1. tetragonal CoZnGa (001) (No. 129): r2SCAN workfunction 3.6 eV
2. trigonal Ti$_{30}$Nb$_{6}$WN$_{39}$ (No. 162): r2SCAN formation energy per atom -1.8 eV/atom
3. orthorhombic CsRuRh$_{3}$GeAs$_{2}$ (No. 65): r2SCAN mass per unit volume 7.57 g/cm³, signed distance to the hull of all other phases (positive above) 80 meV/atom, cohesive energy (E$_{coh}$) 4.63 eV/atom, DOS at the Fermi level 0.33 per eV per atom
4. tetragonal Li$_{2}$Ag$_{8}$Be$_{5}$Ge$_{4}$SiS$_{20}$ (No. 82), Ga-for-Ge substitution: r2SCAN, against HSE06's band edges donor transition level below the conduction band minimum 2.93 eV, depth of the impurity acceptor level above the top of the valence band 0.22 eV, depth of the deepest CTL from the closest band edge 0.22 eV
5. hexagonal Sc$_{2}$Zr$_{4}$GaC$_{4}$Br (No. 194): r2SCAN mass per unit volume 5.76 g/cm³, cohesive energy (E$_{coh}$) 6.49 eV/atom, DOS at the Fermi level 0.208 per eV per atom
6. Hf$_{2}$AlN MAX phase (0001): r2SCAN (remark: on the Hf side of (0001), next to Hf) E$_{FS}$(H$_{2}$O dissociation, adjacent fragments, r²SCAN) -3.52 eV
7. trigonal Mg$_{6}$Pd$_{5}$HfBr$_{36}$ (No. 150): r2SCAN bulk modulus 12 GPa
8. Ti4WC4N (P63/mmc): r2SCAN mass per unit volume 7.26 g/cm³, signed distance to the hull of all other phases (positive above) 12 meV/atom, cohesive energy (E$_{coh}$) 7.23 eV/atom, DOS at the Fermi level 0.25 per eV per atom